{"compound": "Y9Zn2Ga", "space_group": "Cmmm", "method": "PBEsol", "ΔHf [eV per atom]": -0.21}
{"compound": "TiNiAl₅", "space_group": "R3m", "system": "Ta atom occupying a Ti lattice site (Ta(Ti)), 1/4 substitution", "method": "r2SCAN", "DOS within ~0.4 eV of EF [states/eV per atom]": 0.469}
{"compound": "Ru₆IrAg", "space_group": "P4/mmm", "system": "neutral Ru-on-Ag antisite (Ru(Ag)), 32-atom simulation cell, with respect to the elemental phases", "method": "PBEsol", "defect formation enthalpy ΔHf [eV]": -1.91}
{"compound": "NaBeP", "space_group": "P6₃/mmc", "system": "(112̄0) surface plane, film 5.5 angstroms in thickness", "method": "SOGGA", "IP [eV]": 4.57}